DFT results

Compound; Symmetry; Functional; Bulk modulus [GPa]; expt.
rock-salt cadmium sulfide; Fm-3m, no. 225; GGA-PBEsol; 84; CdS (wurtzite, P63mc): bulk modulus = 62.7 GPa
HgGa2S2Se2; C2, no. 5; PET-OMat-S (machine-learned potential); 34; -
V2CS; R-3m, no. 166; SevenNet-l3i5 (machine-learned potential); 207; -
W2Mo4C5Si; P3m1, no. 156; HSE; 359; -
V3SeS3; Cm, no. 8; MACE-MPA-0 (machine-learned potential); 74; -
Pd5CuGa6; Cmmm, no. 65; GGA-PBEsol; 153; -
Mg4ZnSn3; P4/mmm, no. 123; GGA-PBEsol; 50; -
Pt3In2Sb; Cmcm, no. 63; PET-MAD-S 1.6 (machine-learned potential); 124; -